Computed values

Q: What does r2SCAN, against HSE06's band edges give for interstitial nickel (Niᵢ) in Zr₂ON₂ (space group C2/m)?
A: The donor ionization energy is 0.58 eV and the depth of the deepest CTL from the closest band edge is 1.26 eV.

Q: What does r2SCAN meta-GGA give for Eu₃InO (space group Pm-3m)?
A: The modulus of rigidity (G) is 30 GPa and the modulus of elasticity in tension is 75 GPa.

Task: estimate the r2SCAN+rVV10 result for AgZnInSe3 (space group I-42d).
Answer: Wulff-averaged surface energy 0.49 J/m2, fraction of the Wulff shape covered by the predominant {hkl} family 52 %, ECS flatness 1, particle elongation (Gibbs–Wulff construction) 1.09, Wulff crystal sphericity 0.918 and nanoparticle formation energy (size 5 nm) -0.490 eV/atom

Q: What does r2SCANh give for RhSn7O16 (space group R-3)?
A: The magnetization M is 0.00 μB/atom.

Q: What does r2SCAN+rVV10 give for LuRhGe (space group Pnma)?
A: The modulus of rigidity (G) is 67 GPa and the modulus of elasticity in tension is 175 GPa.

Task: estimate the B3LYP result for YIn(AsO₄)₂ (space group I-4m2).
Answer: mean atomic volume 13.0 A^3/atom

Task: estimate the r2SCAN+rVV10 result for Ag₂CuPSe₄ (space group I-42m).
Answer: magnetization M 0.00 μB/atom

Q: What does r2SCAN+rVV10 give for Mg₆GeO₈ (space group Fm-3m)?
A: The heat of formation is -2.83 eV/atom.